Simulation summary

[PBEsol] Zn2SbV3O8 in R-3m (remark: not the ground state): second-order elastic constant C13 = 128.7 GPa, second-order elastic constant C33 = 312.7 GPa, second-order elastic constant C44 = 57.36 GPa, highest spin moment of any atom = 1.577 Bohr magnetons, Poisson's ratio (Hill) = 0.333, polycrystalline P-wave velocity = 6.383 km s⁻¹
[PBEsol] intermetallic PtCo3Ni in R3m: second-order elastic constant C13 = 134.1 GPa, second-order elastic constant C33 = 428.8 GPa, second-order elastic constant C44 = 93.77 GPa, highest spin moment of any atom = 1.802 Bohr magnetons, Poisson's ratio (Hill) = 0.292, polycrystalline P-wave velocity = 5.681 km s⁻¹